DFT results

r2SCAN run on NiFeP₄ in P2₁ finished: enthalpy of formation = -0.41 eV atom⁻¹
r2SCAN run on PbGa₂InSr in I4̄m2 finished: enthalpy of formation = -0.34 eV atom⁻¹
r2SCAN+rVV10 run on LuYRh4 in F-43m finished: enthalpy of formation = -0.77 eV atom⁻¹
r2SCAN+rVV10 run on K2P2S6 in Immm finished: enthalpy of formation = -0.80 eV atom⁻¹